Calculated properties

1. tetragonal Au2Be [I4/mmm], element: Au: PBEsol, harmonic Au RMS thermal displacement per Cartesian direction at 298 K from PBEsol 0.090 Å
2. HfAuAl [F-43m], element: Au: PBEsol, harmonic Au RMS thermal displacement per Cartesian direction at 298 K from PBEsol 0.068 Å